[rev-vdW-DF2] Si2Cl6* dissociation into SiCl2SiCl3* and Cl* on Si-terminated CoSi2(111) with 5.4 preadsorbed Co atoms per nm², surface cell area 1.12 nm² (remark: the saddle is mainly another motion than the bond's breaking): Cl-Si distance in the transition state (breaking bond) = 2.08 Å, magnitude of the transition state's imaginary frequency (rigid slab) = 48 cm-1, net Bader charge on the adsorbate in the transition state = -0.21 e, zero-point correction to the forward barrier = -0.01 eV